crystal  space group  system  functional  remark  result
Br-covered Ru(0001) at a coverage of 7.9 Br atoms/nm², starting from the clean surface  -  reaction 1/2 Br2(g) → Br(surface), 0.76 nm² cell  r²SCAN+rVV10  this method missed its lab check  ΔEr averaged over coverage from 0 to this value -2.26 eV; mean ΔE_rxn from 5.3 nm⁻² up to this coverage -1.16 eV
α-cristobalite SiO2(101) with 4.9 single silanols per nm²  -  etch step (*O)3SiF + HCl(g) → (*O)2SiClF + *OH (HCl breaking the Si-O back bond), 1.63 nm² cell  r²SCAN+rVV10  not checked against measurements  E_ads before reaction (negative = bound) -0.49 eV; E(product) − E(separated reactants) 0.76 eV; energy of reaction at the most stable site found, referenced to the separated reactants 0.08 eV
low-density amorphous InGaZnO₄ (5.53 g/cm³)  -  In atom (bonded to 6 O; 3.75 Å from the defect) at an O vacancy holding one H (charge +1; as H on metal; the missing O was bonded to 1 In and 2 Zn; nearest metals Zn at 1.5 Å, Zn at 1.6 Å, In at 2.5 Å, Ga at 2.9 Å and Zn at 3.4 Å)  HSE06 on r²SCAN geometries  such values missed their lab check, which had only other elements; a learned potential made the glass  ¹¹⁵In NMR quadrupolar coupling parameter C_Q -183 MHz
slab model of the orthorhombic Pca21 HfO₂ (111) surface (free-standing, 5 cation layers)  -  polar axis c, with 2 × (O replaced by NH) on each face per 45 Å² cell  r²SCAN+rVV10  not checked against measurements  avg. bond length (cation layer no. 1 from the +P surface) 2.131 angstrom; avg. bond length (cation layer no. 2 from the +P surface) 2.122 angstrom; avg. bond length (cation layer no. 3 from the +P surface) 2.128 angstrom; avg. bond length (cation layer no. 4 from the +P surface) 2.143 angstrom; avg. bond length (cation layer no. 5 from the +P surface) 2.113 angstrom
bare Mo(110) surface  -  C atom (bonded to O and Ru, and to 3 Mo of the surface; one of 3 alike) of intact adsorbed tricarbonyl(1,3-cyclohexadiene)ruthenium, coverage 0.89 per nm²  r²SCAN+rVV10  -  C–O bond length 1.34 angstrom; C–Ru bond length 2.01 angstrom; min. C-Mo bond length (to surface) 2.17 angstrom; longest C–Mo(surf) bond length 2.32 angstrom; z coordinate relative to the highest non-hydrogen atom of the slab without adsorbate 1.4 angstrom
c-elemental silicon  -  Zn_Si center, charge -1, spin 1/2, about Cs symmetry, nucleus: Si with 4 Si at 2.35 to 2.36 Å, 3.8 Å from the atom with the most spin  HSE06  the isotropic part lacks core polarization  weakest principal silicon-29 hyperfine coupling -9.71 MHz; ²⁹Si A-tensor principal component of second-largest magnitude -10.1 MHz; ²⁹Si HF tensor principal value Aii (largest in magnitude) -23.3 MHz
amorphous porous organosilicate (SiCOH) with a 2:3 molar ratio of methyl groups to silicon (Si₂₇C₁₈O₄₅H₅₄ structural model)  -  reaction Si-O + HF → Si-F + H-O of one molecule with one Si-O bond, mean over 3 typical bonds  rev-vdW-DF2 on r²SCAN+rVV10 geometries  the same calculation in r2SCAN+rVV10 missed its lab check on reaction energies; the glass is a bond-switching model  energy of reaction from the separated gas molecule and glass, negative when energetically favored -0.20 eV
O adatom on free-standing monolayer BiOCl  -  -  rev-vdW-DF2  the same atoms are lower as another defect; not checked against measurements  binding energy of the free neutral atom to the sheet (positive if bound) 0.94 eV
osmium monosilicide  #221  Osᵢ center, Os-Os dumbbell on Os's site, oriented about ⟨01-1⟩  r²SCAN + dilute-defect thermodynamics  not checked against measurements; uses lower magnetic states in which it wasn't relaxed  effective defect formation energy E_f,eff from the local Arrhenius slope of concentration at 300 °C, stoichiometric compound 8.95 eV; apparent defect formation energy at 300 °C, 0.2 at.% excess Os 8.06 eV; apparent defect formation energy at 300 °C, 0.2 at.% excess Si 9.84 eV